Calculated properties

Sn_P in cubic BP (defects of charge -1, ignoring scattering from mobile carriers) was studied in PBEsol (partly with r2SCAN force constants) + T-matrix and Boltzmann transport (remark: the same calculation in r2SCAN missed its lab check on dopants that give free carriers), where its threshold defect concentration (lowering the lattice thermal conductivity at 300 K by 10%) equals 9.8e+17 cm⁻³ and its threshold defect concentration (lowering the lattice thermal conductivity at 300 K by 50%) equals 2.7e+19 cm⁻³.
Within PBEsol ΔSCF on r2SCAN+rVV10 geometries, an N atom (bonded to H and 2 C, and to Si of the surface) of intact adsorbed HNMe2 on (101) face of alpha-cristobalite (SiO2) bearing 4.9 fluorine atoms per square nanometer (coverage 0.61 × 10¹⁴ cm⁻²) (remark: its lab check passed, but had no case like this) is found to have a core-level N 1s binding energy (from the vacuum level of the adsorbate-free surface, calibrated to one measured line) of 407.04 eV.
O3/Cl/Si0.5Ge0.5(100)-(2×1) with 1 ML Cl, i.e. one Cl per surface dimer atom (molecular adsorption, coverage 0.82 nm⁻²) was studied in r2SCAN+rVV10 (remark: one random arrangement of the alloy; at best metastable, as a reacted form is lower in r2SCAN+rVV10; a bond of the surface opens), where its shortest bond from adsorbate O to surface Si equals 1.69 Å and its largest change in O-O bond length on adsorption equals 0.213 Å.
Within HSE06 ΔSCF on r2SCAN geometries, the nearest metal to an H on metal at an O vacancy holding one H (charge -1; with two electrons trapped on metals) in amorphous InGaZnO4 of low density (5.53 g/cm³) (remark: not checked against measurements; a learned potential made the glass; without the cell's charged background, about 0.2 eV higher per unit of positive charge; some sites may ionize in a larger cell; most sites include a lasting rearrangement of the glass; most sites are probably less stable than at charge +1) is found to have a core-level Zn 2p binding-energy shift (relative to its element's mean in the defect-free film, mean over 5 sites where that is Zn) of 0.20 eV, a core-level Zn 2p binding-energy shift (relative to its element's mean in the defect-free film, lowest of 5 sites where that is Zn) of -0.13 eV and a core-level Zn 2p binding-energy shift (relative to its element's mean in the defect-free film, highest of 5 sites where that is Zn) of 0.45 eV.